Q: What does r²SCAN give for the (31-2) facet of monoclinic cobalt monogermanide (Ge-terminated, with CoGe beneath)?
A: The E_vac − E_F is 4.80 eV.

Q: What does r2SCAN with HSE06 band edges give for S on Zn's site in Zn4Se3S [P-43m]?
A: The (2+/+) CTL above the VBM is 0.02 eV, the (2+/+) CTL below the CBM is 2.56 eV, the (+/0) CTL above the VBM is 0.46 eV, the (+/0) CTL below the CBM is 2.12 eV, the (0/−) CTL above the VBM is 1.70 eV and the (0/−) CTL below the CBM is 0.88 eV.

Task: estimate the r²SCAN result for the (110) facet of BiCa4PO [I4mm] (terminated by a half layer of Ca, with Ca2BiPO beneath).
Answer: specific surface energy 0.72 J/m²

Task: estimate the r2SCAN with HSE06 band edges result for interstitial Al in cubic Y2O3 [Ia-3] (remark: further charges may be stable).
Answer: number of unpaired electrons (q = +3) 0.00 and number of unpaired electrons (q = +2) 1

Q: What does r²SCAN give for the (10-11) facet of C14 Zn2Ti [P63/mmc] (terminated by a half layer of Zn, with 2 Zn beneath)?
A: The E_vac − E_F is 4.26 eV.

Q: What does HSE give for a F-for-S substitution in CuLaTeS [P21/c]?
A: The (+/0) CTL above the VBM is 1.05 eV and the (+/0) CTL below the CBM is 0.01 eV.

Q: What does r2SCAN with HSE06 band edges give for a F-for-O substitution in WLa2O6 [Pmn21] (Wyckoff position 2a at (0, 0.01, 0.54), chemical potentials most favourable to the defect) (remark: further charges may be stable)?
A: The E_form at the VBM (q = +1) is -3.42 eV and the E_form at the VBM (q = 0) is 0.10 eV.

Q: What does r²SCAN give for the (101) facet of lanthanum oxytelluride [I4/mmm] (La-terminated, with O beneath)?
A: The outward relaxation of surface La atoms relative to the slab center is -0.23 angstrom.